Calculated properties

crystal  case  functional  remark  result
additional H atom in a-Ru72B28  mean over cells, without zero-point energy  r2SCAN  this method missed its lab check on diffusion barriers; a learned potential made the glass  incorporation energy per atom at the most stable site (H2 gas reference) 0.02 eV
amorphous phase of In-Ga-Zn-O with 1:3:6 cation stoichiometry  O atom (neighbours Ga at 1.78 Å (which has 4 O), Zn at 1.96 Å (3 O), In at 2.12 Å (5 O); 2.52 Å from the defect) at an O vacancy with one H 2.4 Å away (charge -1; as H on metal; the missing O was bonded to 2 In, 1 Ga and 1 Zn; the metals nearest to the vacant site are In at 1.7 Å, Ga at 1.9 Å, Zn at 2.3 Å, In at 2.6 Å and Zn at 3.4 Å)  LAK ΔSCF on r2SCAN geometries  not checked against measurements; a learned potential made the glass; it may ionize in a larger cell; metals trap two of the electrons, and in HSE06 such forms are almost never as stable as charge +1; without the cell's charged background, about 0.2 eV higher per unit of positive charge  O 1s core-level shift (CLS) from the mean O binding energy in the pristine film -0.28 eV
zb-AlN:Be,Hf with Be on 8.33% and Hf on 8.33% of cation sites  stress-free, one quasi-random Al40Be4Hf4N48 cell  r2SCAN  not checked against measurements  a lattice parameter 4.392 Å
reaction Ni(tmeda)Cl2(g) → Ni(s) + 5/2 C(s) + N2(g) + 7/2 CH4(g) + 2 HCl(g)  tmeda: tetramethylethylenediamine  rev-vdW-DF2  this method missed its lab check, putting depositions too far uphill  reaction energy (electronic) -0.95 eV; reaction free energy at 200 °C with each gas at 1 bar -5.45 eV; reaction free energy at 300 °C with each gas at 1 bar -6.25 eV; reaction free energy at 400 °C with each gas at 1 bar -7.05 eV